According to HSE06 hybrid DFT, the N_i-Mn_Ga associate in gallium(III) nitride (energetically preferred configuration in each charge state) (remark: not checked against measurements) has an ε(0/-) − Ev of 2.38 eV, a pressure coefficient of the (0/-1) charge transition level with respect to the valence band edge of -4 meV/GPa and a shift per unit pressure of the (0/-1) trap depth measured from the conduction band edge, EC − ET of 42 meV/GPa.